PBEsol predicts that a neutral F vacancy (site 2 of 2) in RbBF4 in Cmcm (36-atom cell) has an average outward movement of the atoms coordinating the defect site of -0.072 Å and a maximum host-atom displacement of 0.157 Å.

PBEsol predicts that a neutral hafnium-on-zirconium antisite defect in ordered Hf₀.₅Zr₀.₅Se₂ in I-4m2, #119 (supercell of 30 atoms) has an average outward movement of the atoms coordinating the defect site of -0.019 Å and a maximum host-atom displacement of 0.025 Å.

r²SCAN predicts that a neutral vacant nitrogen site (site 4 of 4) in Nb₂Ti₃CN₄ in Cm, #8 (supercell of 30 atoms) has an average outward movement of the atoms coordinating the defect site of 0.083 Å and a maximum host-atom displacement of 0.118 Å.

PBEsol predicts that a neutral vacant gallium site in Al₂GaPAs₂ in P3m1, #156 (supercell of 24 atoms) has an average outward movement of the atoms coordinating the defect site of -0.168 Å and a maximum host-atom displacement of 0.187 Å.